With PBE0-D3(BJ), we obtain for the gas-phase reaction InCl2(NSi2H6) → InCl2 + NSi2H6 (NSi2H6: disilylamido) a reactant In-N distance to the leaving group of 2.016 Å, an overall Wiberg-Mayer bond order between the leaving ligand and the rest of the complex of 0.84, a k_rel (relaxed force constant) of the bond undergoing dissociation of 284 N/m, a total Bader charge of the departing ligand in the reactant complex of -0.50 e and a vertical electronic dissociation energy (unrelaxed fragments) of 317 kJ/mol. Calculations on the gas-phase reaction InMe2(NEt2) → InMe2 + NEt2 with PBE0-D3(BJ) yield a reactant In-N distance to the leaving group of 2.036 Å, an overall Wiberg-Mayer bond order between the leaving ligand and the rest of the complex of 0.93, a k_rel (relaxed force constant) of the bond undergoing dissociation of 271 N/m, a total Bader charge of the departing ligand in the reactant complex of -0.56 e and a vertical electronic dissociation energy (unrelaxed fragments) of 279 kJ/mol.